Calculated properties

crystal, space group, system, theory, solution energy of Ru [eV], enthalpy of dissolution per Ru atom at saturation [eV], lattice volume change per dissolved ruthenium atom [Å3]
Ti4GaN2, Cmcm, dilute-limit Ru incorporation, r2SCAN, 0.08, 1.18, 0.0
Zr5BN4, I4/m, dilute-limit Ru incorporation, r2SCAN, 3.00, 4.09, 10.4